Computed values

Formula	Symmetry	Method	Remark	MnS2–MoS2 mixing energy (R-3m endmembers as reference) [meV atom⁻¹]
Mo3MnS8	R-3m	hybrid DFT (HSE06)	doubtful: it includes the strain energy of another functional's geometry	66.50
manganese tetrathiomolybdate (MnMoS4)	P2/m	DFT (LDA)	doubtful: it includes the strain energy of another functional's geometry	105.0